InGaAsSb [Pmmn], on the lattice of InAlAsSb
functional: r2SCAN meta-GGA
remark: doubtful
DOS within ~0.2 eV of E_F: 0.374 states/eV per atom